compound; system; method; remark; core-level Cl 2p3/2 binding energy (from the vacuum level of the adsorbate-free surface, calibrated to one measured line) [eV]
amorphous Ta2O5 with 4.7 OH per nm²; "Cl atom (in AlCl; bonded to Al) of the adsorbed product of the step O-H* + O-AlMeCl* → (O)2AlCl* + CH4 (earlier: AlMe2Cl monomer binds at O-H and loses Me as CH4), coverage 0.79 per nm²"; HSE06 ΔSCF on r²SCAN+rVV10 geometries; "its lab check passed, but had no case like this; one small patch, and a learned potential made the glass; the surface is metastable, as it has a lower form; the product may have lower forms"; 204.24